DFT results

Q: What does SCAN+rVV10 give for WTiSi3C5 (P3m1) (-2.4% [11-20] uniaxial strain) (remark: doubtful: the cells may differ in a second way, such as a distortion that only some of them made, so their differences needn't come from the stated change)?
A: The electronic density of states near the Fermi level (within about 0.2 eV) is 0.218 states/eV per atom, the strain energy is 3.693 meV/atom and the uniaxial stress (+ tensile, − compressive) is -7.515 GPa.

Task: estimate the LDA result for L21 TiCu2Al (+1.6% biaxial strain in (001), no Poisson relaxation).
Answer: electronic density of states near the Fermi level (within about 0.2 eV) 0.420 states/eV per atom, average Fermi velocity 4.990 10⁵ m/s, strain energy 6.629 meV/atom and average of the two in-plane principal stresses (tension taken as positive) 5.001 GPa

Task: estimate the HISS result for cubic perovskite SrFeO3 (+3% [001] uniaxial strain).
Answer: electronic density of states near the Fermi level (within about 0.2 eV) 0.076 states/eV per atom, spin polarization ratio near the Fermi energy 100 %, largest on-site spin moment 3.751 Bohr magnetons, strain energy 6.762 meV/atom and uniaxial stress (+ tensile, − compressive) 6.168 GPa
Experiment gives unstrained SrFeO3 (cubic perovskite, Pm-3m) an ordered moment of 2.7 μB (for Fe, 77 K, stoichiometric, helical order).

Q: What does SCAN+rVV10 give for HfZrAuZn (P4mm)?
A: The electronic density of states near the Fermi level (within about 0.2 eV) is 0.812 states/eV per atom and the average Fermi velocity is 2.681 10⁵ m/s.